Simulation summary

| formula | case | method | remark | result |
|---|---|---|---|---|
| O-vacancy defect near the interface of an amorphous HfO₂ film on amorphous InGaZnO₄ | site with 1 Ga, 2 In and 1 Zn neighbors in amorphous InGaZnO₄, 2.8 Å away from interface 2, electron chemical potential at the a-InGaZnO₄ VBM, with respect to O₂ molecules | HISS | one site in one model; the defect moves or rebonds away from this site; not converged with the cell's size; a lower structure may be missing; not checked against measurements | ΔH_f (q = +2) -3.24 eV |
| reaction Ti(CH3CH(CH3)O)2* → Ti(CH3CH(CH3)O)* + CH3CH(CH3)O* on Al-terminated Al3Ti(110) | - | RPBE//rev-vdW-DF2 | the program warned about an electronic state | forward activation barrier from the adsorbed reactant 1.01 eV |